Calculated properties

compound & space group & case & theory & remark & result \\
\hline
prereaction adduct in the vapor-phase silylation ScBr$_3$ + SiHCl$_3$ → Sc(SiCl$_3$)Br$_2$ + HBr & - & 2S+1 = 1 & ωB97M-V//ωB97X-D3(BJ) & not checked against measurements & enthalpy at 298 K relative to the separated reactants -60.0 kJ/mol \\
monoclinic zirconium(IV) oxide & - & carbon in an interstitial position, N↑ − N↓ equivalent to 1 μB at q = +1 and 0 μB at q = 0 & r2SCAN & one charge is never the lowest (negative U); such values missed their lab check & relaxation energy (charge +1, from the geometry of charge 0) 1.31 eV; Huang Rhys factor (charge +1, from the geometry of charge 0) 26; effective phonon energy (charge +1, along the +1/0 configuration coordinate) 45 meV; relaxation energy (charge 0, from the geometry of charge +1) 1.23 eV; Huang Rhys factor (charge 0, from the geometry of charge +1) 21; effective phonon energy (charge 0, along the +1/0 configuration coordinate) 53 meV \\
Si & Fd-3m & cleavage through a sheet of P on Si sites in the (111) plane, 7.8 P per nm² or 1 per primitive cell of the plane, neutral cell, cut between atomic planes 2.36 Å apart & r2SCAN & not checked against measurements & change in the relaxed work of separation per P atom (its segregation energy from the crystal to the new surface, negative if it embrittles) -1.54 eV; relative change in the relaxed work of separation (from the pure crystal's) -61.4 %; relaxed work of separation (both faces together) 1.211 J/m² \\
intermediate in the formation of MoO(NH$_2$)$_3$Cl and HCl from MoO(NH$_2$)$_2$Cl$_2$ and NH$_3$ by vapor-phase protonolysis & - & total spin 0, its only reacting bonds being the reactant-side H-N and the product-side Mo-N & ωB97X-D3(BJ) & - & Mo-Cl distance (bond that the reaction breaks) 3.77 Å; Mo-Cl Mayer bond order (bond that the reaction breaks) 0.08; H-N distance (bond that the reaction breaks) 1.04 Å; H-N Mayer bond order (bond that the reaction breaks) 0.90; Mo-N distance (bond that the reaction forms) 2.37 Å; Mo-N Mayer bond order (bond that the reaction forms) 0.46 \\
tetragonal copper dialuminide & I4/mcm & freestanding 4.8 nm thick membrane with (110) surface orientation, made, 45-layer slab, Al-terminated on both sides, outermost Al–Al interlayer spacing 1.35 Å before relaxation, transport along [001] at 300 K, projected onto atomic spheres & r2SCAN & - & share of the ballistic conductance (layer 7 from the top, Cu) 4.8 %; share of the ballistic conductance (layer 8 from the top, Al) 1.0 %; share of the ballistic conductance (layer 9 from the top, Al) 2.0 %; share of the ballistic conductance (layer 10 from the top, Al) 1.0 %; share of the ballistic conductance (layer 11 from the top, Cu) 5.0 %; share of the ballistic conductance (layer 12 from the top, Al) 1.0 % \\
amorphous InGaO_x (In/Ga = 1/2) & - & O atom (bonded to 1 In and 2 Ga at 1.87 to 2.05 Å), sample 7, generated by quenching, no defect introduced & LAK on r²SCAN geometries & such values missed their lab check; a learned potential made the glass & quadrupole coupling C_Q of ¹⁷O 4.44 MHz \\
Mg/Hf co-substituted wurtzite AlN with cation-site fractions of 8.33% Mg and 8.33% Hf & - & (0001) film, 0% biaxial strain, one Al$_{40}$Mg$_4$Hf$_4$N$_{48}$ SQS, lowest-barrier unconstrained switching path found, 48 f.u. & HSE06 on r²SCAN+rVV10 geometries & not checked against measurements & switching barrier 78.0 meV per formula unit \\
zinc-blende InP & F-43m & Cr on In's site, neutral, 3 unpaired electrons & HSE06 (partly with r²SCAN force constants) + T-matrix and Boltzmann transport & the same calculation in r2SCAN missed its lab check; leaves out scattering by the defect's spin or reorientation; rough, as its electronic state depends on the k-points; rough, as an atom is too loosely held to be harmonic & lattice thermal conductivity at 300 K (1e17 defects/cm³) 69.9 W/(m K); lattice thermal conductivity at 300 K (1e18 defects/cm³) 61.4 W/(m K); lattice thermal conductivity at 300 K (1e19 defects/cm³) 35.9 W/(m K); lattice thermal conductivity at 300 K (1e20 defects/cm³) 10.3 W/(m K) \\
reaction Co(iPr-dad)2* → Co(CH3CH(CH3)NCHCNCH(CH3)CH3)(iPr-dad)* + H* on Co/Si-terminated CoSi(100) precovered with 20.5 Co per nm² & - & 1.56 nm² cell, iPr-dad: 1,4-diisopropyl-1,4-diazabutadiene & optB88-vdW//rev-vdW-DF2 & the same calculation in rev-vdW-DF2 missed its lab check on clean surfaces' barriers; the surface itself rearranges; DFT didn't follow the whole path; it binds differently on the clean surface & energy of the transition state less that on the clean surface, both relative to the gas -2.46 eV \\
ordered Hf$_{0.5}$Zr$_{0.5}$O$_2$ & Pc & complex of a missing oxygen atom and silicon replacing hafnium, polar orthorhombic phase, Hf and Zr in alternate (001) planes, charge +1, spin 1/2, on the O site with 2 Hf and 2 Zr at a mean 2.19 Å, about C1 symmetry, nucleus: O with 2 Hf at 2.14 to 2.20 Å and 2 Zr at 2.15 to 2.26 Å, 2.2 Å from the atom with the most spin & r²SCAN on HSE06 geometries & this charge is never the stable one; in a test radical the isotropic part was over 25% off the all-electron value & isotropic ¹⁷O hyperfine coupling a -14.5 MHz; axial ¹⁷O hyperfine coupling b (A∥ = a + 2b) -3.97 MHz \\
c-boron nitride & - & complex of a missing nitrogen atom and silicon replacing boron, charge +1, spin 1/2, about Cs symmetry, nucleus: B with 4 N at 1.56 to 1.57 Å, 2.49 Å from the atom with the most spin, mean of 2 alike & PBEsol on HSE06 geometries & - & isotropic ¹¹B hyperfine coupling a 7.84 MHz; axial ¹¹B hyperfine coupling b (A∥ = a + 2b) 1.33 MHz; quadrupole coupling eQVzz/h of ¹¹B 0.23 MHz; net spin on the atom (in its Voronoi cell) 0.011 electrons \\
zinc-blende gallium monoarsenide & - & complex of boron replacing gallium and an arsenic antisite on the gallium site, charge state +2, Cs symmetry & PBEsol at r²SCAN's lattice & - & mean distance from B to 4 As neighbours (for the defect's B, 64-site cell, one k-point) 2.165 Å \\